Computed values

| Crystal | Case | Theory | Remark | net growth per cycle of ruthenium at a deposition temperature of 400 °C [atoms/nm²] |
|---|---|---|---|---|
| CpRu(CO)2Me–purge–HI–purge–H$_2$–purge sequence for thermal ALD of Ru on Ru(0001) | doses: 10 Pa for 2 s then 100 Pa for 10 s then 100 Pa for 10 s, with 5 s purges | a mean-field microkinetic model on rev-vdW-DF2 (worse than guessing on published processes) | this model missed its lab check; the model has no sink for the precursor's carbon, so any that stays limits growth; by-products leave only because the model's crowding weakens their binding; self-limited growth, with solid C favoured | 0.23 |